Relaxed structures from a DFT study of an adlayer of AlF on Al-terminated D023-ZrAl3(110)

They can include metastable forms and reference structures, such as a clean host or a free molecule. Learned potentials proposed many of the starting structures, and made any amorphous part.

A slab (Al88F22Zr18), relaxed in rev-vdW-DF2 with the first 48 atoms held:
128
Lattice="12.1265 0 0 -0.2084 12.1247 0 0 0 25" pbc="T T F"
Al 6.063 0 6
Al 0.993 1.01 6
Al 8.05 2.021 6
Al 2.979 3.031 6
Al 10.036 4.042 6
Al 4.966 5.052 6
Al -0.104 6.062 6
Al 6.952 7.073 6
Al 1.882 8.083 6
Al 8.938 9.094 6
Al 3.869 10.104 6
Al 10.925 11.114 6
Al 3.529 0.505 7.417
Zr 10.662 1.439 7.417
Zr 5.437 2.602 7.417
Al 0.444 3.537 7.417
Al 7.502 4.546 7.417
Zr 2.508 5.481 7.417
Zr 9.41 6.644 7.417
Al 4.416 7.579 7.417
Al 11.474 8.588 7.417
Zr 6.481 9.523 7.417
Zr 1.256 10.685 7.417
Al 8.389 11.62 7.417
Al 6.063 0 8.834
Al 0.993 1.01 8.834
Al 8.05 2.021 8.834
Al 2.979 3.031 8.834
Al 10.036 4.042 8.834
Al 4.966 5.052 8.834
Al -0.104 6.062 8.834
Al 6.952 7.073 8.834
Al 1.882 8.083 8.834
Al 8.938 9.094 8.834
Al 3.869 10.104 8.834
Al 10.925 11.114 8.834
Zr 3.451 0.581 10.25
Al 10.584 1.516 10.25
Al 5.515 2.525 10.25
Zr 0.522 3.46 10.25
Zr 7.423 4.623 10.25
Al 2.43 5.558 10.25
Al 9.488 6.567 10.25
Zr 4.495 7.502 10.25
Zr 11.396 8.665 10.25
Al 6.403 9.599 10.25
Al 1.334 10.608 10.25
Zr 8.467 11.543 10.25
Al 8.046 2.014 11.545
Al 10.035 4.041 11.543
Al 6.054 0.004 11.554
Al 12.02 6.051 11.568
Al 1.887 8.083 11.603
Al 3.862 10.086 11.567
Al 0.995 0.993 11.733
Al 2.966 3.017 11.725
Al 4.945 5.053 11.702
Al 6.957 7.079 11.672
Al 8.963 9.096 11.694
Al 10.944 11.113 11.732
Zr 6.501 9.55 12.999
Zr 5.422 2.604 13.116
Al 7.396 4.613 13.083
Zr 9.384 6.655 13.123
Al 11.49 8.593 13.14
Zr 10.658 1.451 13.161
Zr 2.526 5.436 13.195
Al 4.511 7.511 13.2
Al 8.465 11.588 13.15
Al 3.455 0.579 13.294
Al 0.548 3.393 13.311
Zr 1.266 10.685 13.261
Al 10 4.034 14.145
Al 6.179 0.006 14.205
Al 7.999 2.103 14.171
Al -0.088 5.999 14.221
Al 4.006 10.168 14.198
Al 2.083 8.069 14.293
Al 6.887 7.239 14.621
Al 8.802 9.272 14.617
Al 10.896 11.077 14.711
Al 5.042 5.127 14.784
Al 3.128 2.998 14.874
Al 1.037 0.97 14.965
Al 10.606 7.673 15.609
Al 8.044 5.172 15.667
Al 9.464 0.662 15.77
Al 0.408 9.357 15.825
Al 6.477 9.972 15.896
Al 6.318 3.187 15.996
Al 1.244 4.435 16.001
Al 4.504 1.088 16.086
Al 11.251 2.573 16.05
Al 3.062 6.394 16.092
Al 2.617 11.204 16.269
Al 4.12 8.763 16.361
Al 10.747 5.048 16.607
Al 6.969 0.657 16.778
F 9.044 5.483 17.189
Al 6.265 7.552 17.171
Al 0.709 6.862 17.306
Al 8.62 8.917 17.331
F 9.935 7.727 17.398
Al 8.744 2.68 17.499
F 3.171 9.812 17.46
Al 10.758 11.008 17.526
F 6.626 11.102 17.482
F 9.627 0.086 17.619
F -0.009 9.817 17.605
Al 0.788 0.887 17.767
F 1.676 4.016 17.811
Al 4.906 4.905 17.777
F 11.698 2.203 17.89
Al 3.031 2.824 17.87
F 3.524 6.046 17.927
F 1.817 11.705 17.851
F 4.22 1.491 17.998
F 6.234 3.735 17.953
F 11.531 5.737 18.079
F 7.594 1.45 18.307
F 5.961 6.224 18.379
F 9.602 9.944 18.427
F 7.497 8.161 18.491
F 1.165 7.644 18.712
F 1.888 1.823 18.838
F 11.632 11.969 18.785
F 9.275 3.473 18.873
F 3.976 3.869 18.977

A slab (Al88F22Zr18), relaxed in rev-vdW-DF2 with the first 48 atoms held:
128
Lattice="12.1265 0 0 -0.2084 12.1247 0 0 0 25" pbc="T T F"
Al 6.063 0 6
Al 0.993 1.01 6
Al 8.05 2.021 6
Al 2.979 3.031 6
Al 10.036 4.042 6
Al 4.966 5.052 6
Al -0.104 6.062 6
Al 6.952 7.073 6
Al 1.882 8.083 6
Al 8.938 9.094 6
Al 3.869 10.104 6
Al 10.925 11.114 6
Al 3.529 0.505 7.417
Zr 10.662 1.439 7.417
Zr 5.437 2.602 7.417
Al 0.444 3.537 7.417
Al 7.502 4.546 7.417
Zr 2.508 5.481 7.417
Zr 9.41 6.644 7.417
Al 4.416 7.579 7.417
Al 11.474 8.588 7.417
Zr 6.481 9.523 7.417
Zr 1.256 10.685 7.417
Al 8.389 11.62 7.417
Al 6.063 0 8.834
Al 0.993 1.01 8.834
Al 8.05 2.021 8.834
Al 2.979 3.031 8.834
Al 10.036 4.042 8.834
Al 4.966 5.052 8.834
Al -0.104 6.062 8.834
Al 6.952 7.073 8.834
Al 1.882 8.083 8.834
Al 8.938 9.094 8.834
Al 3.869 10.104 8.834
Al 10.925 11.114 8.834
Zr 3.451 0.581 10.25
Al 10.584 1.516 10.25
Al 5.515 2.525 10.25
Zr 0.522 3.46 10.25
Zr 7.423 4.623 10.25
Al 2.43 5.558 10.25
Al 9.488 6.567 10.25
Zr 4.495 7.502 10.25
Zr 11.396 8.665 10.25
Al 6.403 9.599 10.25
Al 1.334 10.608 10.25
Zr 8.467 11.543 10.25
Al 8.046 2.022 11.547
Al 6.055 0.006 11.554
Al 10.045 4.048 11.567
Al 12.019 6.056 11.578
Al 1.889 8.087 11.556
Al 3.861 10.112 11.59
Al 1.004 0.995 11.735
Al 2.976 3.016 11.732
Al 4.955 5.054 11.712
Al 6.944 7.062 11.72
Al 8.947 9.081 11.685
Al 10.932 11.104 11.736
Zr 6.479 9.565 12.974
Zr 5.425 2.609 13.146
Al 7.455 4.547 13.062
Zr 9.396 6.639 13.133
Al 11.482 8.601 13.079
Zr 10.694 1.425 13.18
Zr 2.502 5.448 13.17
Al 4.492 7.512 13.19
Zr 1.275 10.675 13.175
Al 8.453 11.584 13.168
Al 3.492 0.541 13.322
Al 0.55 3.416 13.312
Al 6.135 0.021 14.206
Al 8.049 2.038 14.179
Al 10.008 4.039 14.216
Al 11.985 6.053 14.247
Al 1.908 8.097 14.178
Al 4.005 10.025 14.284
Al 8.814 9.215 14.517
Al 5.062 5.143 14.744
Al 10.976 10.959 14.839
Al 1.085 0.911 14.867
Al 3.078 3.005 14.916
Al 6.676 7.445 14.87
Al 8.115 5.384 15.572
Al 10.752 7.923 15.668
Al 9.384 0.426 15.838
Al 6.614 10.129 15.79
Al 11.36 2.485 15.912
Al 3.048 6.468 15.881
Al 6.455 3.278 15.951
Al 1.19 4.53 16.016
Al 2.674 11.483 16.135
Al 4.708 1.253 16.169
Al 0.693 9.559 16.177
Al 3.277 9.009 16.673
Al 8.876 2.776 17.014
Al 10.658 4.876 16.999
F 9.082 5.822 17.073
Al 7.051 0.608 17.265
Al 0.723 6.932 17.278
F 9.891 8.063 17.349
Al 8.559 9.274 17.341
Al 6.031 8.116 17.466
Al 5.025 5.152 17.602
F 11.888 2.171 17.717
F 3.595 6.255 17.683
F 9.896 0.353 17.814
Al 1.041 0.886 17.767
Al 3.091 3.058 17.823
F 6.343 3.99 17.833
Al 10.864 11.148 17.765
F 1.694 4.213 17.854
F -0.045 9.847 17.923
F 4.34 1.77 18.001
F 2.151 11.788 17.951
F 4.49 8.774 18.133
F 9.789 3.802 18.245
F 11.501 5.93 18.166
F 7.905 1.927 18.3
F 5.957 6.504 18.331
F 9.553 10.177 18.544
F 6.565 11.638 18.527
F 7.462 8.494 18.557
F 1.349 7.616 18.686
F 2.014 1.986 18.797
F 4.077 4.162 18.836
F 11.906 12.095 18.913

A slab (Al88F22Zr18), relaxed in rev-vdW-DF2 with the first 48 atoms held:
128
Lattice="12.1265 0 0 -0.2084 12.1247 0 0 0 25" pbc="T T F"
Al 6.063 0 6
Al 0.993 1.01 6
Al 8.05 2.021 6
Al 2.979 3.031 6
Al 10.036 4.042 6
Al 4.966 5.052 6
Al -0.104 6.062 6
Al 6.952 7.073 6
Al 1.882 8.083 6
Al 8.938 9.094 6
Al 3.869 10.104 6
Al 10.925 11.114 6
Al 3.529 0.505 7.417
Zr 10.662 1.439 7.417
Zr 5.437 2.602 7.417
Al 0.444 3.537 7.417
Al 7.502 4.546 7.417
Zr 2.508 5.481 7.417
Zr 9.41 6.644 7.417
Al 4.416 7.579 7.417
Al 11.474 8.588 7.417
Zr 6.481 9.523 7.417
Zr 1.256 10.685 7.417
Al 8.389 11.62 7.417
Al 6.063 0 8.834
Al 0.993 1.01 8.834
Al 8.05 2.021 8.834
Al 2.979 3.031 8.834
Al 10.036 4.042 8.834
Al 4.966 5.052 8.834
Al -0.104 6.062 8.834
Al 6.952 7.073 8.834
Al 1.882 8.083 8.834
Al 8.938 9.094 8.834
Al 3.869 10.104 8.834
Al 10.925 11.114 8.834
Zr 3.451 0.581 10.25
Al 10.584 1.516 10.25
Al 5.515 2.525 10.25
Zr 0.522 3.46 10.25
Zr 7.423 4.623 10.25
Al 2.43 5.558 10.25
Al 9.488 6.567 10.25
Zr 4.495 7.502 10.25
Zr 11.396 8.665 10.25
Al 6.403 9.599 10.25
Al 1.334 10.608 10.25
Zr 8.467 11.543 10.25
Al 8.051 2.011 11.503
Al -0.095 6.072 11.525
Al 10.034 4.059 11.579
Al 1.883 8.083 11.595
Al 3.856 10.078 11.579
Al 5.854 12.118 11.572
Al 0.992 0.979 11.683
Al 4.942 5.035 11.705
Al 6.948 7.073 11.685
Al 8.936 9.112 11.701
Al 10.922 11.128 11.719
Al 2.96 2.99 11.751
Zr 5.439 2.605 13.146
Zr 2.524 5.448 13.141
Zr 9.385 6.681 13.07
Zr 6.477 9.518 13.055
Al 3.56 0.482 13.181
Zr 10.68 1.484 13.178
Al 0.512 3.524 13.163
Al 11.347 8.65 13.195
Al 8.469 11.56 13.245
Al 7.374 4.701 13.271
Al 4.509 7.457 13.278
Zr 1.214 10.654 13.26
Al 8.028 2.127 14.054
Al -0.075 6.108 14.098
Al 6.146 0.024 14.218
Al 10.055 4.054 14.232
Al 3.908 10.079 14.219
Al 1.959 8.057 14.289
Al 1.206 1.098 14.39
Al 6.898 7.195 14.74
Al 8.834 9.226 14.726
Al 5.021 4.947 14.758
Al 10.798 11.357 14.841
Al 3.422 2.592 15.206
Al 0.147 9.318 15.703
Al 11.745 2.524 15.822
Al 1.547 4.486 15.899
Al 8.576 5.467 15.867
Al 6.073 10.222 15.916
Al 9.433 1.431 16.006
Al 6.358 2.323 16.017
Al 3.339 6.508 15.983
Al 10.362 7.479 15.951
Al 2.223 11.393 16.077
Al 11.172 5.078 16.495
Al 4.729 0.37 16.635
Al 3.926 8.975 16.601
Al 0.863 7.011 16.856
Al 6.045 7.465 17.202
F 7.256 10.383 17.304
F 1.404 0.006 17.424
F 6.185 3.594 17.387
Al 8.499 9.002 17.411
F 2.646 9.961 17.401
F 8.913 0.299 17.506
F 8.432 4.576 17.487
Al 4.831 4.769 17.526
Al 10.734 10.995 17.459
F -0.076 9.815 17.575
F 1.808 3.977 17.747
F 9.72 7.726 17.77
Al 2.97 2.57 17.903
F 3.51 5.941 17.866
Al 9.688 3.198 17.995
Al 7.379 1.096 18.13
Al 0.159 1.359 18.074
F 4.004 1.122 18.291
F 10.765 4.63 18.265
F 5.939 5.988 18.283
F 7.259 8.154 18.42
F 9.509 10.123 18.425
F 0.832 7.269 18.516
F 4.116 3.657 18.797
F 11.276 12.027 18.824
F 1.625 1.9 18.982
F 10.997 2.314 19.025
F 8.362 2.434 18.984
F 6.792 0.218 19.413

A slab (Al88F22Zr18), relaxed in rev-vdW-DF2 with the first 48 atoms held:
128
Lattice="12.1265 0 0 -0.2084 12.1247 0 0 0 25" pbc="T T F"
Al 6.063 0 6
Al 0.993 1.01 6
Al 8.05 2.021 6
Al 2.979 3.031 6
Al 10.036 4.042 6
Al 4.966 5.052 6
Al -0.104 6.062 6
Al 6.952 7.073 6
Al 1.882 8.083 6
Al 8.938 9.094 6
Al 3.869 10.104 6
Al 10.925 11.114 6
Al 3.529 0.505 7.417
Zr 10.662 1.439 7.417
Zr 5.437 2.602 7.417
Al 0.444 3.537 7.417
Al 7.502 4.546 7.417
Zr 2.508 5.481 7.417
Zr 9.41 6.644 7.417
Al 4.416 7.579 7.417
Al 11.474 8.588 7.417
Zr 6.481 9.523 7.417
Zr 1.256 10.685 7.417
Al 8.389 11.62 7.417
Al 6.063 0 8.834
Al 0.993 1.01 8.834
Al 8.05 2.021 8.834
Al 2.979 3.031 8.834
Al 10.036 4.042 8.834
Al 4.966 5.052 8.834
Al -0.104 6.062 8.834
Al 6.952 7.073 8.834
Al 1.882 8.083 8.834
Al 8.938 9.094 8.834
Al 3.869 10.104 8.834
Al 10.925 11.114 8.834
Zr 3.451 0.581 10.25
Al 10.584 1.516 10.25
Al 5.515 2.525 10.25
Zr 0.522 3.46 10.25
Zr 7.423 4.623 10.25
Al 2.43 5.558 10.25
Al 9.488 6.567 10.25
Zr 4.495 7.502 10.25
Zr 11.396 8.665 10.25
Al 6.403 9.599 10.25
Al 1.334 10.608 10.25
Zr 8.467 11.543 10.25
Al 6.051 0.008 11.587
Al 10.034 4.04 11.587
Al -0.105 6.062 11.58
Al 3.855 10.095 11.596
Al 1.007 0.986 11.701
Al 8.048 2.012 11.653
Al 2.989 3.015 11.715
Al 4.962 5.039 11.719
Al 6.947 7.061 11.711
Al 1.875 8.098 11.662
Al 8.956 9.081 11.712
Al 10.925 11.103 11.717
Zr 10.679 1.47 13.022
Al 0.496 3.504 13.021
Zr 6.481 9.551 13.003
Al 7.427 4.546 13.143
Zr 2.501 5.484 13.12
Al 8.477 11.584 13.134
Al 3.476 0.508 13.201
Zr 5.436 2.558 13.212
Zr 9.377 6.587 13.179
Al 4.468 7.558 13.18
Al 11.381 8.613 13.182
Zr 1.19 10.694 13.305
Al -0.081 6.079 14.25
Al 10.194 3.995 14.273
Al 3.973 10.082 14.284
Al 5.993 12.091 14.253
Al 2.01 8.041 14.432
Al 1.037 1.181 14.523
Al 8.192 1.975 14.455
Al 3.009 3.016 14.577
Al 5.01 5.242 14.596
Al 8.846 9.291 14.641
Al 6.881 7.26 14.721
Al 10.734 11.387 14.788
Al 0.851 4.027 15.667
Al 8.264 5.211 15.713
Al 10.419 7.493 15.75
Al 0.083 9.407 15.799
Al 11.029 1.896 15.9
Al 6.291 3.344 15.868
Al 6.302 9.855 15.893
Al 4.548 1.21 15.981
Al 2.347 11.365 16.019
Al 8.146 11.913 16.039
Al 2.87 5.992 16.127
Al 3.732 8.683 16.533
Al 0.422 6.353 17.191
Al 5.949 7.427 17.231
F 9.208 4.932 17.292
Al 8.432 8.869 17.328
F 1.669 0.101 17.436
F 2.786 10.032 17.36
F 9.604 7.489 17.464
F -0.152 10.06 17.536
Al 10.56 11.246 17.519
F 9.183 0.099 17.719
F 1.85 2.683 17.681
Al 10.551 3.682 17.734
F 3.498 5.125 17.687
Al 7.475 2.629 18.006
Al 5.106 4.329 17.986
Al 5.778 0.031 18.069
Al 0.517 1.431 18.166
F 11.484 5.155 18.218
F 9.53 9.922 18.317
Al 3.287 1.75 18.375
F 5.715 6.016 18.376
F 7.265 8.056 18.448
F 0.762 7.403 18.464
F 9.109 2.923 18.685
F 11.581 0.079 18.83
F 5.91 10.689 18.824
F 6.986 1.158 18.916
F 11.66 2.739 18.954
F 4.094 3.19 19.092
F 6.567 3.763 19.083
F 4.37 0.546 19.178
F 1.875 1.304 19.485

A slab (Al88F22Zr18), relaxed in rev-vdW-DF2 with the first 48 atoms held:
128
Lattice="12.1265 0 0 -0.2084 12.1247 0 0 0 25" pbc="T T F"
Al 6.063 0 6
Al 0.993 1.01 6
Al 8.05 2.021 6
Al 2.979 3.031 6
Al 10.036 4.042 6
Al 4.966 5.052 6
Al -0.104 6.062 6
Al 6.952 7.073 6
Al 1.882 8.083 6
Al 8.938 9.094 6
Al 3.869 10.104 6
Al 10.925 11.114 6
Al 3.529 0.505 7.417
Zr 10.662 1.439 7.417
Zr 5.437 2.602 7.417
Al 0.444 3.537 7.417
Al 7.502 4.546 7.417
Zr 2.508 5.481 7.417
Zr 9.41 6.644 7.417
Al 4.416 7.579 7.417
Al 11.474 8.588 7.417
Zr 6.481 9.523 7.417
Zr 1.256 10.685 7.417
Al 8.389 11.62 7.417
Al 6.063 0 8.834
Al 0.993 1.01 8.834
Al 8.05 2.021 8.834
Al 2.979 3.031 8.834
Al 10.036 4.042 8.834
Al 4.966 5.052 8.834
Al -0.104 6.062 8.834
Al 6.952 7.073 8.834
Al 1.882 8.083 8.834
Al 8.938 9.094 8.834
Al 3.869 10.104 8.834
Al 10.925 11.114 8.834
Zr 3.451 0.581 10.25
Al 10.584 1.516 10.25
Al 5.515 2.525 10.25
Zr 0.522 3.46 10.25
Zr 7.423 4.623 10.25
Al 2.43 5.558 10.25
Al 9.488 6.567 10.25
Zr 4.495 7.502 10.25
Zr 11.396 8.665 10.25
Al 6.403 9.599 10.25
Al 1.334 10.608 10.25
Zr 8.467 11.543 10.25
Al -0.093 6.065 11.535
Al 6.057 0 11.593
Al 8.065 2.014 11.591
Al 10.045 4.047 11.582
Al 1.873 8.075 11.595
Al 3.856 10.076 11.63
Al 0.992 1.013 11.718
Al 2.977 3.021 11.705
Al 4.959 5.057 11.701
Al 6.961 7.081 11.663
Al 8.958 9.136 11.718
Al 10.939 11.15 11.671
Zr 5.438 2.591 13.02
Zr 2.526 5.433 13.15
Zr 9.41 6.702 13.056
Zr 6.484 9.556 13.058
Zr 1.231 10.655 13.079
Zr 10.678 1.476 13.167
Al 7.46 4.618 13.211
Al 4.432 7.539 13.25
Al 11.434 8.632 13.196
Al 8.397 11.661 13.178
Al 3.423 0.549 13.267
Al 0.585 3.419 13.306
Al -0.069 6.097 14.116
Al 10.088 4.077 14.236
Al 6.086 0.083 14.328
Al 8.017 2.136 14.291
Al 1.897 8.131 14.305
Al 3.86 10.152 14.379
Al 10.795 11.101 14.399
Al 6.843 7.162 14.495
Al 5.154 4.977 14.589
Al 8.83 9.221 14.762
Al 3.322 2.96 14.951
Al 1.252 0.465 15.29
Al 8.647 5.796 15.708
Al 6.375 10.077 15.849
Al 11.688 2.54 15.886
Al 3.352 6.423 15.876
Al 4.006 0.362 15.98
Al 9.57 0.898 16.015
Al 1.428 4.532 15.983
Al 10.552 7.646 15.985
Al 0.234 9.701 15.958
Al 11.124 5.165 16.564
Al 4.317 8.706 16.574
Al 6.852 1.287 16.669
Al 0.968 7.2 16.884
F 6.173 3.021 17.035
F 8.161 4.538 16.985
Al 6.382 7.176 17.08
Al 2.332 10.589 17.128
Al 5.085 4.49 17.198
Al 9.323 3.201 17.429
F 11.267 10.478 17.419
Al 8.575 9.044 17.526
F 7.183 10.359 17.476
F 3.749 5.73 17.581
F 4.218 1.205 17.654
Al 3.068 2.681 17.682
F 11.968 2.196 17.81
F 1.846 4 17.791
F 9.97 7.948 17.802
Al 0.836 0.684 18.009
F 3.438 9.454 18.031
F 6.159 5.66 18.087
F 10.475 4.436 18.156
Al 9.999 11.628 18.151
F 7.429 7.937 18.395
F 0.992 7.53 18.535
F 4.322 3.567 18.604
F 1.654 11.39 18.617
F 2.069 1.73 18.832
F 9.248 10.117 18.801
F 8.561 2.85 19.036
F 11.63 0.125 19.103
Al 7.62 1.255 19.118
F 9.12 0.326 19.426
F 6.742 1.277 20.526
